Simulation summary

Task: estimate the HSE06 on r2SCAN geometries result for a Zn atom (bonded to 3 O; to 4 O without the defect; 1.61 Å from the defect) at an O vacancy (charge 0; the missing O was bonded to 1 Ga and 3 Zn; nearest metals Zn at 1.5 Å, Zn at 1.6 Å, Zn at 1.9 Å, Ga at 1.9 Å and Zn at 3.7 Å) in a-GaZnO (Ga:Zn = 1:1) (remark: such values missed their lab check; a learned potential made the glass).
Answer: ⁶⁷Zn quadrupole coupling constant (C_Q) -17.5 MHz

Q: What does HSE06 on r2SCAN geometries give for a Zn atom (bonded to 4 O; 3.25 Å from the defect) at interstitial H (charge -1; as H on metal; nearest metals Zn at 1.6 Å, Zn at 1.7 Å, Zn at 2.9 Å, Zn at 3.2 Å and Zn at 3.2 Å) in a-InZnO (In:Zn = 1:5) (remark: such values missed their lab check; a learned potential made the glass; usually not the lowest form at this charge; includes a lasting rearrangement of the glass)?
A: The ⁶⁷Zn quadrupole coupling constant (C_Q) is 27.8 MHz.

Task: estimate the HSE06 on r2SCAN geometries result for a Zn atom (bonded to 5 O; to 4 O without the defect; 2.31 Å from the defect) at an O vacancy (charge +2; the missing O was bonded to 1 In and 3 Zn; nearest metals Zn at 1.9 Å, Zn at 2.3 Å, In at 2.3 Å, Zn at 2.6 Å and Zn at 2.9 Å) in a-InZnO (In:Zn = 1:2) (remark: such values missed their lab check; a learned potential made the glass).
Answer: ⁶⁷Zn quadrupole coupling constant (C_Q) -26.2 MHz

Task: estimate the r2SCAN result for a Zn atom (bonded to 5 O; to 4 O without the defect; 2.45 Å from the defect) at interstitial H (charge -1; as a hydroxyl; nearest metals Zn at 2.5 Å, Ga at 2.5 Å, Zn at 2.5 Å, Ga at 2.7 Å and Zn at 3.0 Å) in amorphous indium gallium zinc oxide with an atomic ratio of In:Ga:Zn = 1:3:6 (remark: such values missed their lab check; a learned potential made the glass; metals trap two of the electrons, and in HSE06 such forms are almost never as stable as charge +1; includes a lasting rearrangement of the glass).
Answer: ⁶⁷Zn quadrupole coupling constant (C_Q) 21.5 MHz and quadrupolar asymmetry parameter ηQ 0.87

Task: estimate the HSE06 on r2SCAN geometries result for a Zn atom (bonded to 4 O; 2.92 Å from the defect) at an O vacancy holding one H (charge +1; as H on metal; the missing O was bonded to 5 Zn; nearest metals Zn at 2.1 Å, Zn at 2.1 Å, Zn at 2.4 Å, Zn at 2.4 Å and Zn at 2.8 Å) in a-GaZnO (Ga:Zn = 1:5) (remark: such values missed their lab check; a learned potential made the glass).
Answer: ⁶⁷Zn quadrupole coupling constant (C_Q) 35.4 MHz

Task: estimate the r2SCAN with semicore states result for a Zn atom (bonded to 4 O at 1.94 to 2.11 Å) in a-GaZnO (Ga:Zn = 1:2) (quenched sample no. 7, free of defects) (remark: such values missed their lab check; a learned potential made the glass).
Answer: ⁶⁷Zn quadrupole coupling constant (C_Q) 32.2 MHz

Task: estimate the LAK on r2SCAN geometries result for a Zn atom (bonded to 4 O at 1.97 to 2.01 Å) in amorphous indium gallium zinc oxide with an atomic ratio of In:Ga:Zn = 2:1:3 (quenched sample no. 6, free of defects) (remark: such values missed their lab check; a learned potential made the glass).
Answer: ⁶⁷Zn quadrupole coupling constant (C_Q) 44.7 MHz

Task: estimate the HSE06 on r2SCAN geometries result for a Zn atom (bonded to 4 O; 3.93 Å from the defect) at an O vacancy holding two H (charge +2; as one H on metal and a hydroxyl; the missing O was bonded to 1 In and 3 Zn; nearest metals In at 1.9 Å, Zn at 2.2 Å, Zn at 2.2 Å, Zn at 2.3 Å and In at 3.3 Å) in a-InZnO (In:Zn = 1:3) (remark: such values missed their lab check; a learned potential made the glass).
Answer: ⁶⁷Zn quadrupole coupling constant (C_Q) 16.5 MHz